First-principles data

Task: estimate the DFT-HSE06 result for trigonal PdPtGe(11-20) in P3m1, #156 (thickness t = 6.1 Å).
Answer: density of states within about 0.2 eV of the Fermi level 0.338 states/eV per atom

Q: What does DFT-PBEsol give for tetragonal Ti4CrGe3(101) in I4/mcm, #140 (thickness t = 8.8 Å)?
A: The density of states within about 0.2 eV of the Fermi level is 1.094 states/eV per atom.

Task: estimate the LDA (VWN) result for the (001) surface of VNiGe in Pnma (10.5 Å film).
Answer: density of states within about 0.2 eV of the Fermi level 0.875 states/eV per atom

Q: What does DFT-r2SCAN give for the (010) surface of InAuNiSn in C2/m (4.1 Å film)?
A: The density of states within about 0.2 eV of the Fermi level is 0.491 states/eV per atom.

Q: What does DFT-r2SCAN give for orthorhombic Co2Pd2Ni3(100) in Imm2, #44 (thickness t = 5.1 Å)?
A: The density of states within about 0.2 eV of the Fermi level is 0.905 states/eV per atom, the spin polarisation near the Fermi level is -64.97 % and the largest spin moment on one atom is 2.272 μB.

Task: estimate the DFT (LDA) result for tetragonal Zr4CoNi in I422, #97.
Answer: density of states within about 0.2 eV of the Fermi level 1.196 states/eV per atom

Q: What does DFT-PBEsol give for hexagonal Mn(0001) in P6_3/mmc, #194 (thickness t = 9.9 Å)?
A: The density of states within about 0.2 eV of the Fermi level is 1.133 states/eV per atom.

Q: What does DFT-HSE06 give for a thin (100)-oriented layer of BaZn2InSn (about 9 Å thick, orientation given in the ordered crystal's axes, with thallium in place of the outermost indium) (remark: doubtful)?
A: The density of states within about 0.2 eV of the Fermi level is 0.341 states/eV per atom.

Q: What does r2SCAN+SOC give for orthorhombic PtAuGa2(010) in Pmc2_1, #26 (thickness t = 12.7 Å)?
A: The density of states within about 0.2 eV of the Fermi level is 0.242 states/eV per atom.

Task: estimate the DFT-HSE06 result for the (100) surface of Mo2RuNi in I4/mmm (3.8 Å film) (remark: doubtful).
Answer: density of states within about 0.2 eV of the Fermi level 0.665 states/eV per atom

Task: estimate the DFT-r2SCAN result for a thin (10-10)-oriented layer of Nb2IrAl3 (about 9 Å thick, orientation given in the ordered crystal's axes, with copper in place of the outermost aluminum).
Answer: density of states within about 0.2 eV of the Fermi level 0.441 states/eV per atom

Task: estimate the HISS result for a (110) film of MgZrZn2 (about 9 Å thick, with Ag for the outermost Mg).
Answer: density of states within about 0.2 eV of the Fermi level 0.521 states/eV per atom

Q: What does AM05 give for tetragonal HfPdCu in I4mm, #107?
A: The density of states within about 0.2 eV of the Fermi level is 0.399 states/eV per atom and the mean Fermi velocity is 4.934 10⁵ m/s.

Task: estimate the vdW-DF-cx result for the (100) surface of Ta3Mo in Pmma (11.5 Å film).
Answer: density of states within about 0.2 eV of the Fermi level 1.125 states/eV per atom

Task: estimate the DFT (LDA) result for the (100) surface of LaRhNiSnAs in P4/nmm (4.3 Å film).
Answer: density of states within about 0.2 eV of the Fermi level 0.722 states/eV per atom

Q: What does DFT-HSE06 give for hexagonal CaZnSn(10-10) in P6_3mc, #186 (thickness t = 4.0 Å)?
A: The density of states within about 0.2 eV of the Fermi level is 0.244 states/eV per atom.

Q: What does HSEsol give for ZrNb2Te6 in C2/m?
A: The density of states within about 0.2 eV of the Fermi level is 0.394 states/eV per atom.

Task: estimate the DFT-PBEsol result for rhombohedral NiCu3(11-20) in R-3m, #166 (thickness t = 3.7 Å) (remark: doubtful).
Answer: density of states within about 0.2 eV of the Fermi level 0.605 states/eV per atom and spin polarisation near the Fermi level -53.03 %

Task: estimate the vdW-DF-cx result for tetragonal SrTaIr2Al(100) in I-4m2, #119 (thickness t = 6.3 Å).
Answer: density of states within about 0.2 eV of the Fermi level 0.659 states/eV per atom

Task: estimate the MGGAC result for tetragonal BaAu2Ga2(100) in I4/mmm, #139 (thickness t = 9.1 Å).
Answer: density of states within about 0.2 eV of the Fermi level 0.639 states/eV per atom

Q: What does HSEsol give for monoclinic ordered InAs0.5Sb0.5 in C2/m, #12?
A: The density of states within about 0.2 eV of the Fermi level is 0.468 states/eV per atom.

Task: estimate the DFT-PBEsol result for tetragonal AuCu2(001) in I4_1/amd, #141 (thickness t = 23.0 Å).
Answer: density of states within about 0.2 eV of the Fermi level 0.308 states/eV per atom

Q: What does DFT-r2SCAN give for trigonal Nb2CN(11-20) in P3m1, #156 (thickness t = 6.2 Å)?
A: The density of states within about 0.2 eV of the Fermi level is 0.494 states/eV per atom.

Task: estimate the DFT (LDA) result for a thin (100)-oriented layer of IrO2 (film thickness ~9 Å).
Answer: density of states within about 0.2 eV of the Fermi level 0.660 states/eV per atom